* tetragonal TiNi<sub>6</sub>Si [P4/mmm]: the RPA on formation and cohesion (on r²SCAN's orbitals) RPA cohesive energy 4.72 eV/atom
* monoclinic LiAlB<sub>4</sub>C<sub>4</sub> [C2/m]: the RPA on formation and cohesion (on r²SCAN's orbitals) RPA cohesive energy 5.74 eV/atom, compound formation energy from RPA total energies -0.20 eV/atom